Simulation summary

| compound | symmetry | case | functional | remark | result |
|---|---|---|---|---|---|
| NaMg4P3 | R-3m | interstitial Si | r2SCAN | - | volume that one added Si atom takes up 15.9 Å³; change of the cell's net moment with one Si atom added 0.00 μB |
| TaNi6Al | P63/mmc | point defect Si_{i} | r2SCAN | - | volume that one added Si atom takes up 19.2 Å³; change of the cell's net moment with one Si atom added 0.00 μB |
| Hf7SiO16 | P1 | point defect Si_{i} | r2SCAN | - | volume that one added Si atom takes up 38.6 Å³; change of the cell's net moment with one Si atom added 2 μB |
| ZnTi6N4 | Cmcm | point defect Si_{i} | r2SCAN | with one Zn atom pushed out of its site | volume that one added Si atom takes up 16.7 Å³ |
| Mn3CoSi4 | R3 | point defect Si_{i} | r2SCAN | - | volume that one added Si atom takes up 15.6 Å³; change of the cell's net moment with one Si atom added -4.4 μB |